Simulation summary

otherwise adsorbate-free Si(001)-2×1 at +3.0% in-plane strain, reaction Cl* + H* → HCl(g) (recombinative desorption) at neighbouring atoms of two dimers in one row (Si-Cl and Si-H), slab model with a 2.51 nm² lateral cell | r²SCAN+rVV10 (remark: a bare dimer is flat rather than buckled in some state; on this stretched face a flat dimer may be lower; the saddle may be that of another motion) | zero-point energy correction to the activation energy -0.06 eV
OH-terminated SiO2(101) (α-cristobalite, single silanols, 4.9 OH nm⁻²), etch step (*O)2Si(OH)2 + H2O(g) → (*O)Si(OH)3 + *OH (H2O breaking the Si-O back bond; once the site has reacted with 1 H2O), simulation box with 1.63 nm² in-plane area | r²SCAN+rVV10 | zero-point energy term ΔZPE in the reaction barrier from the adsorbed state -0.07 eV | change in zero-point energy from the separated reactants to the transition state 0.04 eV | zero-point energy correction to the adsorption energy prior to reaction 0.11 eV | ZPE correction to the reaction energy (separated reactants → product) 0.11 eV